First-principles data

| Formula | Space group | System | Method | Remark | ΔEf [eV] |
|---|---|---|---|---|---|
| ordered Al₀.₂₅Ga₀.₇₅N | P3m1 | V_N[0] (site 3 of 4), 32 atoms per supercell, pure elements as reference | PBEsol | - | 3.6 |
| Zn₅S₃SeTe | Cm | Te_S[0] (site 2 of 3), 30 atoms per supercell, pure elements as reference | SevenNet-l3i5 (machine-learned potential) | - | 0.9 |
| LiAg₃O₂ | Ibam | Li_Ag[0] (8-fold site), 24 atoms per supercell, pure elements as reference | PBE | - | -2.2 |
| CuAu-ordered Ga₀.₅Al₀.₅N | - | V_Ga[0], 32 atoms per supercell, pure elements as reference | PBE | doubtful: it includes the strain energy of another functional's geometry | 6.9 |